First-principles data

Task: estimate the r2SCAN on r2SCAN+rVV10 geometries result for a free-standing α-Al2O3(11-20) slab (corundum, R-3c) with 6 cation layers (1 adsorbed H2O per face per 36 Å² surface unit cell, indices based on a 4.8 × 4.8 × 13.0 Å unit cell) (remark: not checked against measurements).
Answer: total energy minus the energies of α-phase bulk (corundum, R-3c) and isolated H2O at 0 K 226.6 meV per cation